Calculated properties

compound, symmetry, case, measured, method, remark, result
orthorhombic C₅H₇Br₂N₅, Pnma, -, -, TASK, -, CBM effective mass 2.98 m_e
tetragonal UNi₂P₂, I4/mmm, uniaxial [110] strain of +2.25%, -, DFT-PBEsol, -, net magnetic moment μ 0.4 Bohr magnetons per atom
TaSnPtS6, P3m1, -, -, rev-vdW-DF2, -, ΔHf -0.7 eV/atom
cubic gallium(II) sulfide, Fm-3m, -, GaS (P63/mmc): bulk modulus = 37 GPa, PET-MAD-S 1.6 (machine-learned potential), -, bulk modulus B0 79 GPa
tetragonal Ru₂VO₆, P4₂/mnm, using the Ta₂VO₆ cell parameters, -, PET-OMat-S (machine-learned potential), -, bulk modulus B0 98 GPa
tetragonal Al₄BAs₅, I-4m2, -, -, GFN1-xTB (tight binding), -, bulk modulus B0 79 GPa
tetragonal Cu₂CoGaSe₄, I-42m, -, -, DFT-PBEsol, -, density of states N(E) averaged over approximately EF ± 0.2 eV 0.454 states/eV per atom; spin polarization ratio near the Fermi energy 21.67 %; highest spin moment of any atom 1.813 μ_B
HfZr4Hg, P4/mmm, -, -, DFT (r2SCAN), -, bulk modulus B0 98 GPa
orthorhombic Al₂TaPO₈, Cmmm, at 6 GPa, -, DFT-PBEsol, -, volume 9 Å³ per atom
tetragonal LaCoSiP, P4/nmm, -, -, PET-OMat-S (machine-learned potential), -, shear modulus (VRH average) 52.09 GPa; VRH Young's modulus 131.7 GPa; C11 168.8 GPa; C12 72.56 GPa; C13 50.88 GPa; C33 154.5 GPa
rhombohedral AuVO₃, R-3, -, -, EV93, doubtful, average high-frequency dielectric constant 10.11; directionally averaged long-wavelength refractive index 3.180
metacinnabar (mercury sulfide), -, uniaxial [110] strain of +3.6%, -, SevenNet-l3i5 (machine-learned potential), -, total energy per atom referenced to zero strain 4.160 meV/atom; uniaxial normal stress (compression negative) 1.385 GPa